First-principles data

rev-vdW-DF2 gives the reaction MoH2Cp2* + O* → MoH2(cyclo[CCHCHCHCH])(Cp)* + OH* on Mo(110) a zero-point correction to the forward barrier of -0.08 eV.